{"compound": "In3PAsSb", "space_group": "Imm2", "method": "RPBE", "remark": "doubtful: it includes the strain energy of another functional's geometry", "enthalpy of formation [eV/atom]": -0.17}
{"compound": "Cs2HgTeS", "space_group": "Pmc21", "method": "DFT (PBEsol)", "enthalpy of formation [eV/atom]": -0.82}
{"compound": "monoclinic SnSi5Ge6", "space_group": "Pm", "method": "DFT-LDA", "remark": "doubtful: it includes the strain energy of another functional's geometry", "enthalpy of formation [eV/atom]": 0.04}
{"compound": "HfNiGeSi", "space_group": "P21/m", "method": "DFT (PBE)", "remark": "doubtful: it includes the strain energy of another functional's geometry", "enthalpy of formation [eV/atom]": -0.39}
{"compound": "orthorhombic GaB3Sb2P2", "space_group": "Cmm2", "method": "MACE-MPA-0 (machine-learned potential)", "remark": "doubtful: it relaxed to a cell whose proportions differ from the given one's by over 8%", "enthalpy of formation [eV/atom]": 0.11}
{"compound": "SrPbZrNbO6", "space_group": "P2/m", "method": "DFT (PBEsol)", "enthalpy of formation [eV/atom]": -2.71}
{"compound": "hexagonal Co3Ti3Si2Ge", "space_group": "P-6", "method": "DFT (PBEsol)", "enthalpy of formation [eV/atom]": -0.80}
{"compound": "orthorhombic ordered In0.5Ga0.5N", "space_group": "Pmn21", "method": "r2SCAN meta-GGA", "enthalpy of formation [eV/atom]": -0.32}
{"compound": "YSc4In2N7", "space_group": "Cm", "method": "DFT (PBE)", "remark": "doubtful: it includes the strain energy of another functional's geometry", "enthalpy of formation [eV/atom]": -1.22}
{"compound": "hexagonal AlNiMn", "space_group": "P63/mmc", "method": "DFT (PBE)", "enthalpy of formation [eV/atom]": -0.34}
{"compound": "Al5InP6", "space_group": "P31m", "method": "PET-OMAD-S (machine-learned potential)", "enthalpy of formation [eV/atom]": -0.50}
{"compound": "monoclinic In2B2AsP3", "space_group": "Pm", "method": "DFT (PBEsol)", "enthalpy of formation [eV/atom]": 0.14}